Relaxed structures from a DFT study of the reaction O-H* + Nb(NtBu)(NEt2)3 → O-Nb(NtBu)(NEt2)2* + HNEt2 (first ligand exchange) on α-cristobalite SiO2(101) with 4.9 single silanols per nm²

They can include metastable forms, forms that only their symmetry keeps from distorting, and reference structures, such as a clean host or a free molecule. Many lattices were held, and may come from another functional. Learned potentials proposed many of the starting structures, and made any amorphous part.

A slab (16 C, 55 H, 4 N, 1 Nb, 64 O and 32 Si atoms), relaxed in r2SCAN+rVV10 with the first 40 atoms held:
172
Lattice="12.8567 0 0 -2.0524 12.6918 0 0 0 30" pbc="T T F"
H 7.08 2.814 6
H 3.353 5.987 6
H -0.375 9.16 6
H 8.755 12.333 6
H 1.73 0.184 6.474
H 10.859 3.357 6.474
H 7.132 6.53 6.474
H 3.405 9.703 6.474
O 5.86 1.102 7.332
O 2.133 4.275 7.332
O 11.262 7.448 7.332
O 7.535 10.621 7.332
Si 6.589 2.542 7.355
Si 2.862 5.715 7.355
Si -0.866 8.888 7.355
Si 8.264 12.061 7.355
Si 2.254 0.294 7.843
O 9.266 0.518 7.774
Si 11.383 3.467 7.843
O 5.539 3.691 7.774
Si 7.656 6.64 7.843
O 1.812 6.864 7.774
Si 3.929 9.813 7.843
O 10.942 10.037 7.774
O 0 2.816 7.898
O 9.129 5.989 7.898
O 5.402 9.162 7.898
O 1.675 12.335 7.898
Si 5.232 0.017 8.345
O 2.383 1.84 8.29
Si 1.505 3.19 8.345
O 11.512 5.013 8.29
Si 10.634 6.363 8.345
O 7.785 8.186 8.29
Si 6.907 9.536 8.345
O 4.058 11.358 8.29
O 7.806 2.577 8.414
O 4.078 5.75 8.414
O 0.351 8.923 8.414
O 9.48 12.096 8.414
Si 1.648 8.067 8.848
Si 10.781 11.24 8.847
Si 9.105 1.718 8.859
O 10.409 2.674 8.866
Si 5.378 4.895 8.856
O 6.683 5.846 8.866
O 2.955 9.016 8.868
O -0.773 12.194 8.866
O 5.291 0.629 9.839
O 1.523 3.838 9.818
O 10.676 6.988 9.827
O 6.914 10.153 9.84
O 1.405 7.498 10.338
O 10.576 10.664 10.34
O 8.916 1.159 10.365
O 5.175 4.354 10.367
O 0.081 2.123 11.198
Si 0.84 3.555 11.244
O 9.185 5.304 11.209
Si 9.976 6.718 11.247
O 1.787 11.646 11.241
Si 4.648 0.361 11.293
O 5.46 8.508 11.287
Si 6.273 9.914 11.303
O 8.945 7.921 11.547
O 3.623 1.58 11.6
O -0.197 4.742 11.594
O 5.283 11.123 11.685
Si 9.376 1.36 11.907
Si 5.625 4.544 11.913
Si 1.903 7.669 11.865
Si 11.077 10.848 11.867
O 3.371 7.028 12.036
O 10.859 0.762 12.147
O 7.097 3.923 12.147
O -0.302 10.243 12.07
O 9.484 2.926 12.302
O 2.055 9.225 12.294
O -1.687 12.408 12.284
Si 12.413 1.111 12.361
O 2.001 3.567 12.366
Si 8.645 4.301 12.371
O 5.74 6.095 12.357
O 11.116 6.727 12.395
Si 4.887 7.467 12.394
O 7.46 9.895 12.41
Si 1.236 10.619 12.37
O 5.769 0.341 12.454
Si 3.323 2.707 12.72
Si -0.412 5.871 12.738
Si 8.787 9.022 12.725
O 4.563 3.739 12.834
O 0.854 6.874 12.811
O 10.053 10.025 12.805
O 8.35 0.582 12.874
Si 5.061 12.204 12.892
O -0.185 1.828 13.809
O 8.839 5.037 13.819
O 1.377 11.329 13.831
O 5.048 8.097 13.883
H 0.741 1.808 14.103
O 2.916 1.964 14.118
H 9.752 5.079 14.143
H 8.428 7.336 14.14
H 4.712 8.987 14.064
O -0.726 5.144 14.163
O 8.634 8.28 14.158
H 8.416 11.669 14.187
H 3.326 1.104 14.284
H 5.869 1.98 14.271
H -0.437 4.226 14.25
H 2.184 11.183 14.346
O 4.927 11.495 14.304
H 2.456 8.221 14.659
H 6.817 10.062 15.056
H 6.682 3.247 15.196
C 8.758 11.683 15.225
C 5.947 2.438 15.257
H 1.129 9.208 15.307
H 9.455 10.858 15.373
H 9.296 12.624 15.376
H 4.983 2.884 15.509
C 1.817 8.387 15.526
H 1.231 7.478 15.692
H 6.927 12.468 15.944
H 7.388 1.072 16.008
N 6.753 10.37 16.026
H 4.237 7.313 16.155
C 7.57 11.602 16.163
C 6.378 1.414 16.293
H 9.195 8.831 16.309
N 5.521 0.236 16.418
H 3.68 1.266 16.361
H 6.724 8.341 16.441
Nb 4.584 11.253 16.379
N 3.487 9.874 16.5
C 2.678 8.698 16.75
H 1.557 12.26 16.832
C 4.19 0.489 16.948
C 7.137 9.236 16.913
C 3.598 7.5 17.021
H 2.997 6.605 17.211
C 8.618 9.041 17.208
H 7.864 11.691 17.21
H 6.505 1.91 17.267
H 9.052 9.905 17.719
H 1.148 9.841 17.779
H 4.233 7.677 17.892
H 8.72 8.188 17.884
H 6.609 9.383 17.855
H 8.13 0.52 18.041
C 1.77 8.96 17.957
H 1.114 8.1 18.125
N 5.18 11.351 18.341
C 4.175 0.917 18.415
H 4.674 1.879 18.559
H 3.146 1.025 18.769
H 2.358 9.128 18.861
H 4.56 9.451 18.876
C 5.765 12.576 18.876
H 4.682 0.174 19.033
H 7.729 11.745 19.343
H 7.055 0.474 19.415
C 4.94 10.347 19.369
C 6.968 12.386 19.799
H 5.885 10.05 19.855
H 9.478 0.663 20.016
H 2.977 10.997 20.029
C 3.956 10.768 20.457
H 6.687 11.934 20.753
H 4.3 11.649 21.005
H 3.829 9.957 21.181

A slab (16 C, 55 H, 4 N, 1 Nb, 64 O and 32 Si atoms), relaxed in r2SCAN+rVV10 with the first 40 atoms held:
172
Lattice="12.8567 0 0 -2.0524 12.6918 0 0 0 30" pbc="T T F"
H 7.08 2.814 6
H 3.353 5.987 6
H -0.375 9.16 6
H 8.755 12.333 6
H 1.73 0.184 6.474
H 10.859 3.357 6.474
H 7.132 6.53 6.474
H 3.405 9.703 6.474
O 5.86 1.102 7.332
O 2.133 4.275 7.332
O 11.262 7.448 7.332
O 7.535 10.621 7.332
Si 6.589 2.542 7.355
Si 2.862 5.715 7.355
Si -0.866 8.888 7.355
Si 8.264 12.061 7.355
Si 2.254 0.295 7.843
O 9.267 0.518 7.774
Si 11.383 3.467 7.843
O 5.539 3.691 7.774
Si 7.656 6.64 7.843
O 1.812 6.864 7.774
Si 3.929 9.813 7.843
O 10.941 10.037 7.774
O 0 2.816 7.898
O 9.129 5.989 7.898
O 5.402 9.162 7.898
O 1.675 12.335 7.898
Si 5.232 0.017 8.345
O 2.383 1.84 8.29
Si 1.505 3.19 8.345
O 11.512 5.013 8.29
Si 10.634 6.363 8.345
O 7.785 8.186 8.29
Si 6.907 9.536 8.345
O 4.058 11.358 8.29
O 7.806 2.577 8.414
O 4.078 5.75 8.414
O 0.351 8.923 8.414
O 9.481 12.096 8.414
Si 10.78 11.239 8.849
Si 9.106 1.72 8.854
O 10.41 2.675 8.865
Si 5.376 4.894 8.856
O 6.683 5.844 8.866
Si 1.646 8.065 8.852
O 2.955 9.014 8.868
O -0.773 12.193 8.866
O 5.279 0.635 9.836
O 1.537 3.819 9.829
O 10.675 7.013 9.817
O 6.933 10.14 9.84
O 1.393 7.506 10.346
O 10.57 10.675 10.347
O 8.922 1.158 10.359
O 5.16 4.348 10.362
O 0.088 2.125 11.229
O 9.213 5.319 11.175
Si 9.996 6.739 11.248
O 1.786 11.608 11.204
Si 4.619 0.338 11.274
Si 0.873 3.543 11.266
O 5.449 8.502 11.287
Si 6.278 9.897 11.292
O 3.581 1.533 11.61
O -0.154 4.737 11.612
O 8.969 7.932 11.591
O 5.294 11.134 11.618
Si 9.386 1.37 11.896
Si 5.632 4.528 11.902
Si 1.903 7.655 11.874
Si 11.063 10.86 11.876
O 3.37 7.008 12.006
O 7.12 3.932 12.092
O -0.32 10.235 12.069
O 10.858 0.758 12.155
O 9.496 2.939 12.281
Si 8.661 4.322 12.332
O 2.044 9.209 12.318
Si 1.222 10.6 12.349
O -1.675 12.418 12.295
O 5.747 0.328 12.432
Si 12.411 1.111 12.382
O 2.034 3.535 12.394
O 5.723 6.075 12.361
O 11.147 6.728 12.381
Si 4.877 7.455 12.393
O 7.438 9.864 12.419
Si 3.354 2.665 12.746
O 8.339 0.596 12.849
O 4.616 3.673 12.831
Si -0.396 5.863 12.752
O 0.873 6.861 12.839
Si 8.787 9.035 12.768
O 10.022 10.078 12.827
Si 5.062 12.221 12.807
O -0.225 1.816 13.842
O 8.831 5.071 13.774
O 1.378 11.342 13.795
O 5 8.084 13.88
H 4.918 9.039 14.008
H 9.734 5.132 14.121
H 3.281 1.003 14.23
H 0.686 1.789 14.175
O 3.026 1.934 14.168
O -0.749 5.135 14.168
H 8.369 7.409 14.231
O 8.689 8.32 14.217
O 4.859 11.449 14.204
H 6.911 2.527 14.349
H -0.464 4.218 14.267
H 2.22 11.23 14.256
H 7.788 11.161 14.422
H 9.213 2.785 14.856
H 5.535 11.546 14.979
H 9.987 0.04 15.155
C 6.655 2.413 15.414
H 10.036 11.509 15.406
C 7.888 11.662 15.396
H 5.874 1.645 15.462
H 5.104 3.909 15.502
H 6.724 4.578 15.698
H 6.897 9.38 15.748
C 9.088 2.563 15.924
C 6.086 3.726 15.945
C 9.194 11.228 16.047
N 7.812 1.886 16.125
H 2.235 12.488 16.128
H 9.902 1.852 16.151
H 9.233 10.144 16.177
N 6.662 11.427 16.176
H 5.325 9.838 16.405
H 2.806 10.821 16.371
H 8.656 4.623 16.497
C 6.405 10.013 16.497
H 10.359 4.164 16.634
C 9.331 3.811 16.768
C 2.26 11.651 16.831
H 5.972 3.679 17.032
H 1.233 11.33 17.028
H 9.331 11.702 17.023
Nb 7.982 0.302 17.311
H 9.18 3.582 17.827
N 4.304 12.501 17.786
H 10.67 1.075 17.937
C 6.836 9.598 17.899
H 4.238 1.418 18.043
H 7.914 9.706 18.038
H 6.57 8.553 18.087
C 2.968 12.089 18.117
C 4.275 0.58 18.745
H 3.566 10.075 18.658
H 6.335 10.216 18.652
H 3.252 0.297 19.009
N 8.931 0.7 19.032
C 10.35 1.035 18.989
C 3.031 10.917 19.103
H 9.018 11.716 19.344
H 10.527 2.047 19.387
H 2.024 10.587 19.375
H 12.299 0.287 19.571
C 11.245 0.036 19.719
H 4.791 0.913 19.65
H 7.189 2.667 19.843
H 3.556 11.215 20.015
C 8.307 0.886 20.339
H 7.417 0.253 20.382
C 7.907 2.335 20.599
H 8.77 3.005 20.562
H 11.054 0.034 20.794
H 8.979 0.539 21.137
H 7.446 2.441 21.586

A slab (16 C, 55 H, 4 N, 1 Nb, 64 O and 32 Si atoms), relaxed in r2SCAN+rVV10 with the first 40 atoms held:
172
Lattice="12.8567 0 0 -2.0524 12.6918 0 0 0 30" pbc="T T F"
H 7.08 2.814 6
H 3.353 5.987 6
H -0.375 9.16 6
H 8.755 12.333 6
H 1.73 0.184 6.474
H 10.859 3.357 6.474
H 7.132 6.53 6.474
H 3.405 9.703 6.474
O 5.86 1.102 7.332
O 2.133 4.275 7.332
O 11.262 7.448 7.332
O 7.535 10.621 7.332
Si 6.589 2.542 7.355
Si 2.862 5.715 7.355
Si -0.866 8.888 7.355
Si 8.264 12.061 7.355
Si 2.254 0.295 7.843
O 9.267 0.518 7.774
Si 11.383 3.467 7.843
O 5.539 3.691 7.774
Si 7.656 6.64 7.843
O 1.812 6.864 7.774
Si 3.929 9.813 7.843
O 10.941 10.037 7.774
O 0 2.816 7.898
O 9.129 5.989 7.898
O 5.402 9.162 7.898
O 1.675 12.335 7.898
Si 5.232 0.017 8.345
O 2.383 1.84 8.29
Si 1.505 3.19 8.345
O 11.512 5.013 8.29
Si 10.634 6.363 8.345
O 7.785 8.186 8.29
Si 6.907 9.536 8.345
O 4.058 11.358 8.29
O 7.806 2.577 8.414
O 4.078 5.75 8.414
O 0.351 8.923 8.414
O 9.481 12.096 8.414
Si 9.105 1.72 8.855
O 10.409 2.675 8.864
Si 5.378 4.89 8.851
O 6.679 5.848 8.866
Si 1.651 8.066 8.855
O 2.955 9.018 8.866
Si 10.782 11.239 8.853
O -0.774 12.196 8.866
O 5.262 0.681 9.808
O 1.526 3.829 9.826
O 10.661 7.006 9.823
O 6.898 10.156 9.837
O 5.181 4.288 10.337
O 8.916 1.164 10.361
O 1.446 7.504 10.358
O 10.594 10.672 10.357
Si 4.577 0.422 11.237
O 0.034 2.185 11.234
O 9.154 5.366 11.217
O 1.749 11.688 11.186
Si 0.839 3.592 11.261
Si 9.962 6.772 11.251
O 5.428 8.561 11.332
Si 6.232 9.969 11.297
O 3.533 1.62 11.548
O -0.165 4.814 11.585
O 8.959 7.994 11.57
O 5.257 11.213 11.612
Si 9.367 1.393 11.901
Si 5.634 4.519 11.874
Si 1.908 7.714 11.898
Si 11.061 10.893 11.893
O 7.109 3.924 12.15
O 10.834 0.775 12.17
O 5.746 6.091 12.209
O 3.365 7.077 12.15
O -0.316 10.307 12.152
O 9.502 2.964 12.267
O 2.038 9.28 12.279
O -1.699 12.461 12.272
O 5.72 0.465 12.37
Si 12.383 1.15 12.382
O 1.986 3.588 12.405
Si 8.651 4.331 12.368
O 11.108 6.773 12.395
Si 4.91 7.46 12.41
O 7.419 9.969 12.404
Si 1.239 10.68 12.357
Si 3.317 2.719 12.72
Si -0.415 5.924 12.741
Si 8.74 9.1 12.737
O 4.573 3.735 12.816
O 0.837 6.943 12.841
O 10.012 10.097 12.836
Si 4.991 12.309 12.793
O 8.307 0.641 12.858
O -0.224 1.842 13.843
O 8.881 5.048 13.821
O 1.486 11.43 13.785
O 5.09 8.007 13.926
O 3.003 1.941 14.122
H 3.3 1.02 14.17
H 0.695 1.812 14.15
H 9.791 5.01 14.153
O -0.754 5.178 14.152
H 8.683 7.409 14.204
H 5.985 8.249 14.199
O 8.444 8.344 14.152
H 2.371 11.348 14.182
O 4.647 11.597 14.179
H -0.419 4.28 14.266
H 7.7 11.751 14.346
H 5.879 2.085 14.728
H 6.616 3.667 15.049
H 5.225 11.533 15.044
H 7.604 2.196 15.118
H 3.142 9.226 15.187
C 6.617 2.612 15.338
C 8.157 11.833 15.335
H 8.937 12.598 15.275
H 1.382 9.234 15.41
H 6.766 9.628 15.606
H 8.643 10.881 15.566
C 2.335 8.996 15.889
H 2.353 7.92 16.083
H 8.826 0.557 16.174
H 0.554 11.225 16.24
H 3.383 0.109 16.334
N 5.935 11.371 16.448
C 7.13 12.236 16.387
H 4.143 2.599 16.495
H 5.313 9.379 16.543
C 6.257 9.94 16.529
C 6.283 2.466 16.826
H 4.913 4.15 16.871
C 1.2 11.853 16.866
N 2.511 11.232 17.015
C 4.908 3.082 17.109
N 6.25 1.062 17.156
C 2.503 9.781 17.184
H 7.416 4.226 17.403
H 7.624 12.281 17.371
H 8.335 2.711 17.492
Nb 4.26 12.028 17.52
H 8.136 9.935 17.625
C 7.356 3.166 17.669
H 3.457 9.476 17.657
C 7.119 9.547 17.722
H 7.188 8.458 17.799
H 1.729 9.488 17.911
H -0.458 12.567 18.071
H 4.642 2.959 18.162
C 0.533 12.125 18.211
H 7.123 3.087 18.734
H 6.697 9.938 18.652
H 3.196 0.124 18.8
H 0.408 11.204 18.789
N 4.519 11.861 19.505
H 7.939 0.737 19.668
H 3.039 10.392 19.724
H 5.663 1.703 20.015
H 5.148 9.15 20.059
C 7.203 0.223 20.297
C 3.833 10.858 20.318
C 6.211 1.244 20.843
C 4.75 9.769 20.867
H 5.719 12.466 21.125
H 3.317 11.354 21.153
H 6.73 2.032 21.397
H 5.597 10.196 21.41
H 5.485 0.785 21.518
H 4.204 9.118 21.556

A slab (16 C, 55 H, 4 N, 1 Nb, 64 O and 32 Si atoms), relaxed in r2SCAN+rVV10 with the first 40 atoms held:
172
Lattice="12.8567 0 0 -2.0524 12.6918 0 0 0 30" pbc="T T F"
H 7.08 2.814 6
H 3.353 5.987 6
H -0.375 9.16 6
H 8.755 12.333 6
H 1.73 0.184 6.474
H 10.859 3.357 6.474
H 7.132 6.53 6.474
H 3.405 9.703 6.474
O 5.86 1.102 7.332
O 2.133 4.275 7.332
O 11.262 7.448 7.332
O 7.535 10.621 7.332
Si 6.589 2.542 7.355
Si 2.862 5.715 7.355
Si -0.866 8.888 7.355
Si 8.264 12.061 7.355
Si 2.254 0.295 7.843
O 9.267 0.518 7.774
Si 11.383 3.467 7.843
O 5.539 3.691 7.774
Si 7.656 6.64 7.843
O 1.812 6.864 7.774
Si 3.929 9.813 7.843
O 10.941 10.037 7.774
O 0 2.816 7.898
O 9.129 5.989 7.898
O 5.402 9.162 7.898
O 1.675 12.335 7.898
Si 5.232 0.017 8.345
O 2.383 1.84 8.29
Si 1.505 3.19 8.345
O 11.512 5.013 8.29
Si 10.634 6.363 8.345
O 7.785 8.186 8.29
Si 6.907 9.536 8.345
O 4.058 11.358 8.29
O 7.806 2.577 8.414
O 4.078 5.75 8.414
O 0.351 8.923 8.414
O 9.481 12.096 8.414
Si 9.105 1.721 8.855
O 10.409 2.675 8.864
Si 5.378 4.89 8.851
O 6.679 5.848 8.866
Si 1.651 8.066 8.855
O 2.955 9.018 8.866
Si 10.782 11.239 8.854
O -0.774 12.196 8.866
O 5.265 0.682 9.808
O 1.527 3.83 9.826
O 10.663 7.007 9.822
O 6.895 10.156 9.837
O 5.182 4.292 10.338
O 8.914 1.165 10.361
O 1.446 7.502 10.357
O 10.595 10.673 10.357
Si 4.581 0.418 11.237
O 0.042 2.178 11.229
O 9.158 5.363 11.212
O 1.757 11.682 11.178
Si 0.843 3.588 11.26
Si 9.966 6.768 11.25
O 5.43 8.558 11.337
Si 6.235 9.966 11.299
O 3.535 1.613 11.551
O -0.165 4.807 11.588
O 8.96 7.988 11.57
O 5.261 11.209 11.621
Si 9.369 1.395 11.899
Si 5.636 4.52 11.876
Si 1.91 7.709 11.897
Si 11.063 10.89 11.894
O 7.112 3.924 12.146
O 3.368 7.071 12.145
O -0.312 10.307 12.148
O 10.837 0.776 12.161
O 5.748 6.089 12.221
O 9.506 2.965 12.268
O 2.041 9.275 12.277
Si 1.244 10.676 12.349
O -1.699 12.457 12.278
O 5.722 0.458 12.373
Si 12.385 1.148 12.379
O 1.99 3.585 12.403
Si 8.654 4.331 12.365
O 11.112 6.769 12.394
Si 4.91 7.459 12.415
O 7.425 9.965 12.401
Si 3.32 2.715 12.721
Si -0.412 5.919 12.742
Si 8.744 9.093 12.738
O 4.577 3.73 12.815
O 0.84 6.938 12.84
O 10.018 10.089 12.836
Si 4.998 12.31 12.797
O 8.31 0.645 12.858
O -0.226 1.847 13.838
O 8.883 5.053 13.816
O 1.495 11.43 13.775
O 5.08 8.011 13.93
O 3.006 1.941 14.125
H 3.29 1.016 14.168
H 0.69 1.815 14.152
H 9.792 5.015 14.15
O -0.751 5.178 14.155
H 8.678 7.403 14.205
H 5.97 8.258 14.209
O 8.446 8.34 14.153
H 2.388 11.362 14.156
O 4.662 11.604 14.19
H -0.42 4.278 14.268
H 7.713 11.682 14.265
H 5.843 2.146 14.772
H 6.547 3.754 15.038
H 7.58 2.313 15.078
H 5.242 11.571 15.05
H 8.981 12.567 15.113
C 8.194 11.817 15.236
C 6.592 2.703 15.339
H 3.206 9.322 15.258
H 1.446 9.354 15.482
H 8.676 10.876 15.514
H 6.807 9.677 15.651
H 8.902 0.608 16.028
C 2.397 9.117 15.965
H 2.404 8.044 16.181
H 0.691 11.381 16.215
H 3.561 0.247 16.28
C 7.206 12.298 16.291
N 6.004 11.454 16.452
H 4.177 2.617 16.617
H 5.357 9.472 16.601
C 6.308 10.02 16.569
C 6.335 2.565 16.843
C 1.332 12.016 16.84
H 4.908 4.199 16.94
N 2.62 11.369 17.058
N 6.362 1.165 17.186
C 4.953 3.134 17.187
C 2.575 9.921 17.247
H 7.738 12.399 17.248
H 8.408 2.921 17.384
H 7.403 4.381 17.363
C 7.417 3.318 17.624
Nb 4.376 12.135 17.572
H 3.517 9.602 17.734
H 8.166 10.08 17.698
H 7.286 8.557 17.824
C 7.167 9.643 17.769
H 1.704 0.128 17.95
H 1.788 9.658 17.972
C 0.623 12.357 18.146
H 4.747 3.011 18.254
H 3.281 0.363 18.731
H 7.254 3.219 18.701
H 6.709 9.992 18.7
H 8.576 1.057 18.848
H 0.451 11.463 18.753
N 4.638 11.899 19.562
H 7.36 12.398 19.637
H 2.924 10.689 19.699
C 8.751 0.561 19.807
H 4.828 9.144 20.061
C 3.761 11.011 20.327
C 7.443 0.11 20.429
H 9.265 1.274 20.458
H 6.827 0.989 20.684
C 4.475 9.781 20.877
H 3.305 11.579 21.154
H 5.606 12.291 21.379
H 3.802 9.189 21.505
H 5.342 10.059 21.482

A slab (16 C, 55 H, 4 N, 1 Nb, 64 O and 32 Si atoms), relaxed in r2SCAN+rVV10 with the first 40 atoms held:
172
Lattice="12.8567 0 0 -2.0524 12.6918 0 0 0 30" pbc="T T F"
H 7.08 2.814 6
H 3.353 5.987 6
H -0.375 9.16 6
H 8.755 12.333 6
H 1.73 0.184 6.474
H 10.859 3.357 6.474
H 7.132 6.53 6.474
H 3.405 9.703 6.474
O 5.86 1.102 7.332
O 2.133 4.275 7.332
O 11.262 7.448 7.332
O 7.535 10.621 7.332
Si 6.589 2.542 7.355
Si 2.862 5.715 7.355
Si -0.866 8.888 7.355
Si 8.264 12.061 7.355
Si 2.254 0.294 7.843
O 9.266 0.518 7.774
Si 11.383 3.467 7.843
O 5.539 3.691 7.774
Si 7.656 6.64 7.843
O 1.812 6.864 7.774
Si 3.929 9.813 7.843
O 10.942 10.037 7.774
O 0 2.816 7.898
O 9.129 5.989 7.898
O 5.402 9.162 7.898
O 1.675 12.335 7.898
Si 5.232 0.017 8.345
O 2.383 1.84 8.29
Si 1.505 3.19 8.345
O 11.512 5.013 8.29
Si 10.634 6.363 8.345
O 7.785 8.186 8.29
Si 6.907 9.536 8.345
O 4.058 11.358 8.29
O 7.806 2.577 8.414
O 4.078 5.75 8.414
O 0.351 8.923 8.414
O 9.48 12.096 8.414
Si 10.779 11.24 8.847
Si 9.105 1.717 8.856
O 10.408 2.675 8.866
Si 5.376 4.892 8.861
O 6.683 5.843 8.868
Si 1.648 8.069 8.854
O 2.958 9.014 8.867
O -0.773 12.194 8.866
O 5.292 0.653 9.822
O 1.535 3.837 9.821
O 10.627 6.98 9.84
O 6.97 10.16 9.825
O 10.571 10.667 10.341
O 8.922 1.133 10.353
O 5.162 4.354 10.375
O 1.405 7.539 10.361
O 0.06 2.164 11.208
O 5.506 8.481 11.23
O 1.784 11.653 11.203
Si 4.626 0.375 11.259
Si 0.856 3.575 11.254
O 9.198 5.339 11.323
Si 9.986 6.756 11.304
Si 6.295 9.9 11.259
O 5.263 11.109 11.544
O 3.595 1.583 11.565
O -0.15 4.784 11.604
O 8.985 7.971 11.661
Si 9.385 1.333 11.894
Si 5.625 4.524 11.922
Si 1.914 7.718 11.887
Si 11.085 10.878 11.86
O 3.386 7.079 12.025
O 10.869 0.742 12.144
O 7.097 3.906 12.133
O -0.305 10.24 12.057
O -1.64 12.447 12.238
O 9.472 2.897 12.281
O 5.779 0.379 12.395
Si 12.417 1.123 12.355
O 2.016 3.56 12.383
Si 8.64 4.276 12.42
O 5.716 6.076 12.375
O 11.171 6.769 12.408
Si 4.913 7.478 12.365
O 2.044 9.266 12.352
O 7.431 9.923 12.407
Si 1.226 10.667 12.37
Si 3.331 2.68 12.723
Si 5.044 12.183 12.735
O 8.35 0.519 12.838
Si -0.37 5.9 12.759
Si 8.782 9.118 12.798
O 10.044 10.126 12.835
O 4.587 3.692 12.859
O 0.896 6.906 12.852
O 1.415 11.507 13.742
O -0.192 1.818 13.815
O 5.101 8.172 13.824
O 8.774 4.883 13.919
H 4.934 9.125 13.913
H 3.187 0.922 14.057
H 0.733 1.814 14.107
O 2.973 1.871 14.1
O 4.846 11.286 14.067
H -0.458 4.223 14.234
H 9.656 5.137 14.216
O -0.659 5.167 14.184
O 8.662 8.498 14.29
H 7.858 8.003 14.482
H 1.45 11.062 14.658
H 0.604 8.897 14.786
H -0.875 11.423 14.763
H 5.542 1.071 14.879
H 4.47 11.664 14.906
H 2.26 8.662 15.315
H -1.341 9.811 15.324
C -1.098 10.825 15.649
C 1.262 8.942 15.666
H 4.256 0.579 15.948
C 5.311 0.901 15.943
H 7.842 0.892 15.972
H 4.386 7.433 16.006
H 6.191 9.281 15.974
H 10.86 11.238 16.114
H 4.741 2.95 16.214
N 1.344 10.33 16.157
H 0.84 6.923 16.281
H 6.066 11.892 16.343
N 4.065 12.48 16.459
H 6.433 2.64 16.604
C 7.545 0.08 16.651
C 5.422 2.231 16.677
C 0.774 7.933 16.694
C 0.05 10.855 16.651
H -0.27 8.104 16.971
C 6.361 9.055 17.029
H 0.209 11.899 16.956
C 4.553 7.306 17.076
H 7.116 8.266 17.098
H 5.294 6.512 17.214
Nb 2.952 10.99 17.297
H 3.618 6.994 17.549
N 4.066 9.646 17.525
H 6.756 9.951 17.515
H 1.386 7.983 17.6
H -0.252 10.32 17.563
H 5.167 2.137 17.736
C 5.058 8.61 17.703
C 7.913 0.428 18.087
H 3.643 0.473 18.212
H 8.992 0.591 18.176
H 7.401 1.329 18.43
H 5.583 12.297 18.754
N 2.304 11.429 19.123
C 3.644 0.01 19.212
C 5.299 8.405 19.203
H 6.092 7.668 19.358
H 0.531 12.537 19.453
H 4.392 8.039 19.691
H 5.599 9.344 19.675
H 5.317 1.137 20
H 3.754 1.973 20.109
C 4.25 1.003 20.197
H 3.045 9.82 20.174
H 0.534 9.686 20.263
C 2.441 10.704 20.379
C 1.105 10.281 20.981
H 3 11.306 21.111
H 4.133 0.663 21.229
H 0.494 11.14 21.272
H 1.27 9.677 21.877

A slab (16 H, 64 O and 32 Si atoms), relaxed in r2SCAN+rVV10 with the first 40 atoms held:
112
Lattice="12.8567 0 0 -2.0524 12.6918 0 0 0 30" pbc="T T F"
H 7.08 2.814 6
H 3.353 5.987 6
H -0.375 9.16 6
H 8.755 12.333 6
H 1.73 0.184 6.474
H 10.859 3.357 6.474
H 7.132 6.53 6.474
H 3.405 9.703 6.474
O 5.86 1.102 7.332
O 2.133 4.275 7.332
O 11.262 7.448 7.332
O 7.535 10.621 7.332
Si 6.589 2.542 7.355
Si 2.862 5.715 7.355
Si -0.866 8.888 7.355
Si 8.264 12.061 7.355
Si 2.254 0.294 7.843
O 9.266 0.518 7.774
Si 11.383 3.467 7.843
O 5.539 3.691 7.774
Si 7.656 6.64 7.843
O 1.812 6.864 7.774
Si 3.929 9.813 7.843
O 10.942 10.037 7.774
O 0 2.816 7.898
O 9.129 5.989 7.898
O 5.402 9.162 7.898
O 1.675 12.335 7.898
Si 5.232 0.017 8.345
O 2.383 1.84 8.29
Si 1.505 3.19 8.345
O 11.512 5.013 8.29
Si 10.634 6.363 8.345
O 7.785 8.186 8.29
Si 6.907 9.536 8.345
O 4.058 11.358 8.29
O 7.806 2.577 8.414
O 4.078 5.75 8.414
O 0.351 8.923 8.414
O 9.48 12.096 8.414
Si 10.781 11.239 8.85
Si 9.107 1.72 8.852
O 10.409 2.675 8.866
Si 5.377 4.893 8.856
O 6.681 5.847 8.867
Si 1.647 8.066 8.852
O 2.956 9.016 8.869
O -0.772 12.194 8.866
O 5.272 0.64 9.834
O 1.544 3.841 9.818
O 10.641 7.007 9.825
O 6.936 10.15 9.838
O 1.404 7.509 10.348
O 10.585 10.67 10.347
O 8.926 1.139 10.35
O 5.176 4.326 10.357
O 0.094 2.152 11.202
O 1.789 11.621 11.224
Si 4.609 0.356 11.272
Si 0.874 3.572 11.255
O 9.199 5.349 11.258
Si 9.99 6.764 11.279
O 5.479 8.493 11.283
Si 6.29 9.896 11.29
O 3.578 1.548 11.618
O -0.151 4.766 11.6
O 8.981 7.972 11.639
O 5.268 11.112 11.616
Si 9.424 1.367 11.875
Si 5.656 4.502 11.897
Si 1.923 7.659 11.873
Si 11.084 10.879 11.873
O 3.394 7.017 12.003
O 10.892 0.748 12.125
O 7.135 3.893 12.104
O -0.307 10.236 12.082
O 9.528 2.93 12.251
O 5.753 6.056 12.329
O 2.068 9.215 12.313
O -1.625 12.444 12.251
O 5.76 0.352 12.414
Si 12.442 1.125 12.356
O 2.038 3.569 12.378
Si 8.671 4.296 12.379
O 11.172 6.767 12.381
Si 4.911 7.431 12.377
O 7.438 9.914 12.426
Si 1.234 10.599 12.361
Si 3.345 2.69 12.747
Si 5.077 12.25 12.748
O 8.376 0.579 12.833
O 4.623 3.675 12.834
Si -0.385 5.885 12.752
O 0.897 6.869 12.842
Si 8.793 9.097 12.799
O 10.032 10.133 12.836
O -0.191 1.832 13.81
O 1.41 11.32 13.817
O 8.825 4.947 13.857
O 5.075 8.039 13.872
H 4.911 8.978 14.015
H 0.716 1.8 14.15
O 2.98 1.971 14.164
H 9.725 5.079 14.187
O -0.736 5.157 14.163
O 4.856 11.5 14.187
H 3.296 1.067 14.285
H -0.437 4.247 14.279
O 8.696 8.448 14.274
H 2.257 11.182 14.258
H 8.129 7.679 14.392
H 5.49 11.689 14.884
